Calculated properties

| crystal | space group | theory | bulk modulus in the random-phase approximation [GPa] |
|---|---|---|---|
| tetragonal Sr<sub>4</sub>Zr<sub>3</sub>O<sub>10</sub> | I4/mmm | the RPA on the bulk modulus (on r2SCAN's orbitals) | 151.9 |
| rhombohedral AgBiTe<sub>2</sub> (silver bismuth telluride) | R-3m | the RPA on the bulk modulus (on r2SCAN's orbitals) | 54 |